First-principles data

With TASK on r2SCAN geometries, we obtain for ZnTe (F-43m) with 6.25% of the Te atoms replaced by Sb (1.1×10²¹ cm⁻³) (regular array of uncharged dopant atoms, r2SCAN+rVV10-optimized cell of the undoped host, spin-orbit effects omitted) (remark: not checked against measurements; the mass is rough, as the band is strongly mixed) a v_doped/v_undoped (band velocity at the Fermi surface, supercell folding corrected) of 1.02.
Calculations on the Cl-N complex (off-center substitutional Cl at the Ru site, interstitial N) in hexagonal Ru [P63/mmc] (supercell of 96 sites, d(Cl–N) = 3.52 Å, no host neighbors in common, CN(Cl–Ru) = 3, CN(N–Ru) = 6) with r2SCAN yield a change in total relaxation volume on association of the two defects of -0.3 Å³, a maximum host-atom displacement of 0.15 angstrom, a Cl Bader charge of -0.48 e, a closest Cl-Ru contact of 2.29 angstrom, an off-center displacement of Cl of 0.56 angstrom and a N Bader charge of -1.10 e.
Calculations on the gas-phase dissociative ionization e⁻ + SiCpMe3 → SiMe3⁺ + Cp + 2 e⁻ with CCSD(T)//ωB97X-D3(BJ) (remark: not checked against measurements) yield a thermochemical threshold at 0 K of 9.56 eV.
Calculations on the wet-etch step in which aqueous H3PO4 breaks the Ga-N bond of [Ga(OH)3-NH2]⁻ (model cluster for GaN at high pH) (microsolvated by 3 extra waters, 1 mol/L etchant, metal binds the entering ligand first) with r2SCAN-D4/SMD//B3LYP-D4 (remark: this method missed its lab check; the change with temperature is unreliable; the metal has fewer neighbors than in many solids, so may react far more easily than its film; the metal may hold too few waters; ωB97M-V's barriers on metals are below measured ones) yield a common logarithm of the transition-state theory (TST) rate per bond per second in 1 molar etchant at 80 °C of 8.6 and a common logarithm of the transition-state theory (TST) rate per bond per second in 1 molar etchant at 160 °C of 9.5.
Calculations on an ordered monolayer of the phosphonic acid C11H26NO3P (R-PO(OH)2 → RPO3H* + ½ H2, R = 11-aminoundecyl) on unmodified gold (111) (molecular coverage 3.92 nm⁻², 2 per periodic cell) with rev-vdW-DF2 (remark: this kind of calculation missed its lab check; without the herringbone reconstruction) yield a monolayer thickness (top atom of the uncoated surface to top atom of the molecules, excluding H) of 13.4 angstrom.
With PBE0-D3(BJ)/SMD//B3LYP-D4, we obtain for the aqueous cleavage of the Si-O bond of Si(CF3)(OH)2-OSiH3 (a cluster model of a low-k film or a silane's monolayer) by HF2⁻ (3 further explicit waters, etchant at 1 mol/L, associative path) (remark: this method missed its lab check) a free energy of activation ΔG_act (25 °C, max. rise from reactants or any prior minimum) of 31.6 kJ mol⁻¹ and a common logarithm of the transition-state theory (TST) rate per bond per second in 1 molar etchant at 25 °C of 7.3.
Calculations on a Ce-on-Pb substitution in tetragonal PbTiO3 with r2SCAN with HSE06 band edges (remark: not checked against measurements) yield an E_ZPL (electron capture, initial charge +2) of 1.79 eV, a lattice relaxation energy for electron capture by the +2 charge state of 0.60 eV and a classical barrier height E_b for radiationless electron capture at defect charge +2 of 0.58 eV.
Calculations on the gas-phase dissociation TeCl(OtBu) → TeCl + OtBu with B2GP-PLYP-D3(BJ)//ωB97X-D3(BJ) (remark: not checked against measurements) yield a bond strength (BDE, 0 K) of 2.38 eV.